Computed values

HSE06 run on zinc-blende ZnSe in F-43m, P on Se's site (remark: a further charge may be stable; not checked against measurements) finished: upper limit of the stable charge-state range = 0.00 e, lowest thermodynamically stable charge state = -1 e
HSE06 run on HZO (HfZrO4) in P-1, Si on the Hf site (Si(Hf)), an ordered alloy (remark: the carriers may be the host's own; a charge may not be stable) finished: upper limit of the stable charge-state range = 4 e
DD-RSH-CAM run on GeSi3 in P-4m2, I on Ge's site, an ordered alloy (remark: a charge may not be stable; this method missed its lab check) finished: upper limit of the stable charge-state range = 2 e
r2SCAN with HSE06 band edges run on hexagonal lanthanum oxide in P-3m1, Ag interstitial (Ag(i)) (remark: a further charge may be stable; a lower state may be missing) finished: upper limit of the stable charge-state range = 3 e, lowest thermodynamically stable charge state = -1 e
r2SCAN+rVV10 with HSE06 band edges run on 2H-tungsten diselenide, Cu on the W site (Cu(W)) (remark: a charge may not be stable; this method missed its lab check) finished: upper limit of the stable charge-state range = 1 e
DD-RSH-CAM run on monoclinic HfO2 in P21/c, interstitial N (remark: a lower state may be missing; a further charge may be stable; this method missed its lab check) finished: upper limit of the stable charge-state range = 3 e
HSE06 run on In3AlAs4 in P-43m, Mo on the In site (Mo(In)), an ordered alloy finished: upper limit of the stable charge-state range = 1 e, lowest thermodynamically stable charge state = 0.00 e
DD-RSH-CAM run on zinc-blende CdS in F-43m, interstitial Zn (remark: a further charge may be stable; a lower state may be missing; this method missed its lab check) finished: upper limit of the stable charge-state range = 2 e, lowest thermodynamically stable charge state = 0.00 e